First-principles data

According to BEEF-vdW, SrMg6Zn4 [P-6m2] has a volume of 22.1 Å³/atom.